First-principles data

amorphous SiO2 film surface with an areal OH density of 4.1/nm², WF6 adsorbed, 1.45 nm² cell by optB88-vdW//r²SCAN+rVV10 (remark: not checked against measurements; one patch of a glass that a learned potential made; the slab has a lower form) → ΔE_ads for the molecularly adsorbed state (negative = stable) -0.65 eV